First-principles data

At the r2SCAN meta-GGA level, Pa2AcO6 (space group P-3m1) shows a local magnetic moment on Pa of 0.39 μ_B. At the r2SCAN meta-GGA level, Zr6FeGe2 (space group P-62m) shows a local magnetic moment on Fe of 2.11 μ_B.